We ran LDA on the (0001) surface of 2H-Au (21.9-Å-thick slab) and found that its density of states N(E) averaged over approximately E_F ± 0.2 eV is 0.312 states/eV per atom.
We ran GGA-PBEsol on the (010) surface of Mg2Cu (space group Fddd) (8.9 Å film) (remark: doubtful) and found that its density of states N(E) averaged over approximately E_F ± 0.2 eV is 0.406 states/eV per atom.
We ran GGA-PBEsol on the (001) surface of ordered Zr0.2Ti0.8N (space group I4/m) (8.6-Å-thick slab) and found that its density of states N(E) averaged over approximately E_F ± 0.2 eV is 0.467 states/eV per atom.
We ran GGA-PBEsol on a film with its surfaces parallel to the (001) planes of FeSi (iron silicide) (~9 Å thick, outermost Fe replaced by Ru) and found that its density of states N(E) averaged over approximately E_F ± 0.2 eV is 0.941 states/eV per atom, its spin polarisation in the vicinity of the Fermi level is -31.50 % and its max. atomic spin moment m_s is 0.530 μ_B.
When the (010) surface of CoNiGeSi (space group Pmn2_1) (5.3-Å-thick slab) is calculated with GGA-PBE, the density of states N(E) averaged over approximately E_F ± 0.2 eV is 0.984 states/eV per atom.
We ran rev-vdW-DF2 on a sheet of CuSnO2 (space group P4mm) (1 layer) (remark: doubtful) and found that its density of states N(E) averaged over approximately E_F ± 0.2 eV is 0.258 states/eV per atom.
We ran GGA-PBEsol on the (001) surface of MoAlB MAB phase (space group Cmcm) (4.6 Å film) and found that its density of states N(E) averaged over approximately E_F ± 0.2 eV is 0.672 states/eV per atom.
We ran GGA-PBE on the (0001) surface of hcp Ni (space group P6_3/mmc) (16.3-Å-thick slab) and found that its density of states N(E) averaged over approximately E_F ± 0.2 eV is 2.086 states/eV per atom, its spin polarisation in the vicinity of the Fermi level is -83.57 % and its max. atomic spin moment m_s is 0.669 μ_B.
We ran GGA-PBE on a film with its surfaces parallel to the (001) planes of PtCu4 intermetallic (around 13 Å thick, {110} surface in the parent cubic setting, substitutional Au on the outermost Cu sites) and found that its density of states N(E) averaged over approximately E_F ± 0.2 eV is 0.430 states/eV per atom.
We ran PBE+D3(BJ) on a 2D form of Ta2NiSe5 (tantalum nickel selenide) (space group Cmcm) (2 monolayers) and found that its density of states N(E) averaged over approximately E_F ± 0.2 eV is 0.207 states/eV per atom.
When the (11-20) surface of WC-type NbN (7.3-Å-thick slab) is calculated with rev-vdW-DF2, the density of states N(E) averaged over approximately E_F ± 0.2 eV is 0.553 states/eV per atom.
When the (0001) surface of WCoAl intermetallic (space group P3_112) (6.4-Å-thick slab) is calculated with GGA-PBEsol, the density of states N(E) averaged over approximately E_F ± 0.2 eV is 0.611 states/eV per atom.
When the (111) surface of Pd (17.9-Å-thick slab) is calculated with revPBE, the density of states N(E) averaged over approximately E_F ± 0.2 eV is 2.211 states/eV per atom.
We ran GGA-PBEsol on the (11-20) surface of NbP (space group P-6m2) (6.6 Å film) and found that its density of states N(E) averaged over approximately E_F ± 0.2 eV is 0.638 states/eV per atom.
When the (001) surface of orthorhombic NiSi (space group Pnma) (8.3-Å-thick slab) is calculated with revPBE, the density of states N(E) averaged over approximately E_F ± 0.2 eV is 0.475 states/eV per atom.
When a film with its surfaces parallel to the (101) planes of WSi2 (tungsten silicide) (~9 Å thick, outermost Si replaced by As) is calculated with GGA-PBE, the density of states N(E) averaged over approximately E_F ± 0.2 eV is 0.291 states/eV per atom.